First-principles data

Compound; Symmetry; System; Theory; Result
fergusonite LaNbO4; C2/c; +1.6% uniaxial strain along [001], other dimensions held; r2SCAN; "mean distance to the nearest neighbour 1.975 Å; shortest distance from Nb to its first shell of neighbours 1.853 Å; longest distance from Nb to its first shell of neighbours 1.903 Å"
Ge7 Si1; Cm, #8; [100]–[010] shear strain: +6.75%; r2SCAN; "mean distance to the nearest neighbour 2.420 Å; shortest distance from Ge to its first shell of neighbours 2.404 Å; longest distance from Ge to its first shell of neighbours 2.473 Å"
Co1 Sc1 Zn1 Zr1; P4mm, #99; [001]–[100] shear strain: +4.5%; r2SCAN; "mean distance to the nearest neighbour 2.745 Å; shortest distance from Zn to its first shell of neighbours 2.833 Å; longest distance from Zn to its first shell of neighbours 3.315 Å"
Sn3PO4F3; P1; on the lattice of Ge3PO4F3; PBEsol; "mean distance to the nearest neighbour 1.846 Å; mean distance from the Sn site to its 3 nearest neighbours 2.172 Å"
PdAl; Pmmn; on the lattice of NiAl; PBEsol; "mean distance to the nearest neighbour 2.446 Å; mean distance from the Pd site to its 12 nearest neighbours 2.602 Å"
β-GaS; P63/mmc; -2.25% uniaxial strain along [0001], other dimensions held; r²SCAN+D3(BJ); "mean distance to the nearest neighbour 2.323 Å; shortest distance from Ga to its first shell of neighbours 2.323 Å; longest distance from Ga to its first shell of neighbours 2.427 Å"
Al1 Ga1 In2 Se4; C2, #5; +4.5% (001) biaxial strain, out-of-plane dimension fixed; r2SCAN; "mean distance to the nearest neighbour 2.643 Å; shortest distance from Ga to its first shell of neighbours 2.452 Å; longest distance from Ga to its first shell of neighbours 2.454 Å"
C1 La1 Rh2 Si2; I4/mmm, #139; using the LaRh2Si2N cell parameters; r2SCAN; "mean distance to the nearest neighbour 2.131 Å; mean distance from the C site to its 2 nearest neighbours 1.759 Å"